Calculated properties

With DFT-LDA, we obtain for NbCo2Sb [Fm-3m] a heat of formation of -0.08 eV per atom.

Calculations on Ga2Li2S6Si [Cc, monoclinic] with r2SCAN+SOC yield a heat of formation of -1.08 eV per atom.

Calculations on YSc2GaC [P4/mmm] with MACE-MPA-0 (machine-learned potential) yield a heat of formation of -0.62 eV per atom.

Calculations on PbSnZn2Se4 (lead tin zinc selenide) [R3m, rhombohedral] with HSE (remark: doubtful: it includes the strain energy of another functional's geometry) yield a heat of formation of -0.47 eV per atom.

With HSE, we obtain for intermetallic Ni6Au2SnPb11 [Pm, monoclinic] a heat of formation of 0.02 eV per atom.

With RPA@r2SCAN, we obtain for Zr3MoC4 (zirconium molybdenum carbide) [I4/mmm, tetragonal] a heat of formation of -0.72 eV per atom.

Calculations on ordered AlP0.625As0.375 [Pm, monoclinic] with HSE yield a heat of formation of -0.69 eV per atom.

Calculations on intermetallic V2CoGa [Immm, orthorhombic] with MACE-MPA-0 (machine-learned potential) (remark: doubtful: it relaxed to a cell whose proportions differ from the given one's by over 8%) yield a heat of formation of -0.24 eV per atom.

Calculations on Mn5InAl4 [P4/mmm] with MACE-MPA-0 (machine-learned potential) yield a heat of formation of -0.19 eV per atom.

Calculations on MoPt5 [P-62m] with PET-OMAD-S (machine-learned potential) yield a heat of formation of -0.22 eV per atom.

With r2SCAN+D3(BJ), we obtain for GeS4Se4Sn3 [P2/m, monoclinic] a heat of formation of -0.43 eV per atom.

Calculations on intermetallic Co4Ni3Pt [P2/m, monoclinic] with SevenNet-l3i5 (machine-learned potential) yield a heat of formation of 0.00 eV per atom.

Calculations on MgCo2Si [Fm-3m] with WC (remark: doubtful: it includes the strain energy of another functional's geometry) yield a heat of formation of -0.34 eV per atom.

With HSE, we obtain for B2 baria (remark: doubtful: it includes the strain energy of another functional's geometry) a heat of formation of -2.24 eV per atom. In experiments on BaO (NaCl type, Fm-3m), the formation enthalpy is -553.5 kJ/mol (298 K).

Calculations on Li2PbF6 [P321] with HSE (remark: doubtful: it includes the strain energy of another functional's geometry) yield a heat of formation of -2.46 eV per atom.

Calculations on CoAuAgSn2 [P3m1] (spins ferromagnetic) with r²SCAN (remark: doubtful: it includes the strain energy of another functional's geometry) yield a heat of formation of 0.16 eV per atom.